* Si(OH)F3 (P-1): r2SCAN+rVV10 average volume per atom 8.7 Å3/atom
* S5Sc4Tb (R-3m, #166): isotropic Eliashberg theory in PBEsol superconducting T_c within the isotropic approximation to Eliashberg theory 5.2 K